Computed values

When neutral antisite Al on the Y sublattice (4-fold site) in Al2InY5 [Fmmm] (supercell size: 32 atoms) is calculated with vdW-DF3-opt1, the electronic DOS in a window of about ±0.4 eV centered on the Fermi energy is 1.065 states/eV per atom. We ran r²SCAN on a neutral vacant Bi site in BiCuBaAs [P4/nmm] (supercell size: 32 atoms) and found that its electronic DOS in a window of about ±0.4 eV centered on the Fermi energy is 0.562 states/eV per atom. When ordered TiPdAuIn0.5Al0.5 [P-4m2] is calculated with DFT-LDA, the electronic DOS in a window of about ±0.4 eV centered on the Fermi energy is 0.631 states/eV per atom. When NaMoO2 [P-1] is calculated with HSE, the electronic DOS in a window of about ±0.4 eV centered on the Fermi energy is 0.000 states/eV per atom. When substitutional Lu on the Y site (next to 12 Si) in RhY2Si3 [P63/mmc] (1 out of 8) is calculated with HSE, the electronic DOS in a window of about ±0.4 eV centered on the Fermi energy is 0.243 states/eV per atom. When substitutional P on the C site in AlZrSc2C [P4/mmm] (1 out of 6) is calculated with GGA-PBEsol, the electronic DOS in a window of about ±0.4 eV centered on the Fermi energy is 0.430 states/eV per atom. We ran mBEEF on Mg2Pt3Ga2 [R-3m] and found that its electronic DOS in a window of about ±0.4 eV centered on the Fermi energy is 0.235 states/eV per atom. We ran r2SCAN+D3(BJ) on Ti2TaGe6 [C222] and found that its electronic DOS in a window of about ±0.4 eV centered on the Fermi energy is 0.315 states/eV per atom. We ran HSE on a neutral vacant Rh site in PdPtRhNb [I-4m2] (supercell size: 32 atoms) and found that its electronic DOS in a window of about ±0.4 eV centered on the Fermi energy is 0.451 states/eV per atom. We ran SG4 on substitutional Mo on the W site in Cr2WNb [P4/mmm] (1 out of 8) and found that its electronic DOS in a window of about ±0.4 eV centered on the Fermi energy is 0.651 states/eV per atom. We ran r²SCAN on Mo3TaSe7Cl [Cm] (distant pair) and found that its electronic DOS in a window of about ±0.4 eV centered on the Fermi energy is 0.312 states/eV per atom. When RhNbTaTi [P4mm] is calculated with DFT-LDA, the electronic DOS in a window of about ±0.4 eV centered on the Fermi energy is 0.831 states/eV per atom. We ran GGA-PBEsol on MnFe3Au8Zn4 [Pm-3m] and found that its electronic DOS in a window of about ±0.4 eV centered on the Fermi energy is 0.679 states/eV per atom, its spin polarization around the Fermi energy is -58.01 %, its maximum site-projected spin moment is 3.740 μB, its MAE per atom (> 0 for easy axis) is 0.000 meV/atom, its E_MCA/V (easy axis positive) is 0.000 MJ/m³ and its orbital part of the moment on the most strongly magnetic element is -0.018 μB. When ordered Ge1.75Si0.25C [P3m1] is calculated with DFT-LDA, the electronic DOS in a window of about ±0.4 eV centered on the Fermi energy is 0.180 states/eV per atom. When a neutral vacant W site in ordered W0.5Mo2.5Al [P-4m2] (supercell size: 32 atoms) is calculated with r2SCAN+SOC, the electronic DOS in a window of about ±0.4 eV centered on the Fermi energy is 0.518 states/eV per atom. When substitutional Al on the Ge site in InCr4GeC2 [P-6m2] (1 out of 4) is calculated with GGA-PBEsol, the electronic DOS in a window of about ±0.4 eV centered on the Fermi energy is 0.906 states/eV per atom, the spin polarization around the Fermi energy is 2.44 % and the maximum site-projected spin moment is 0.658 μB.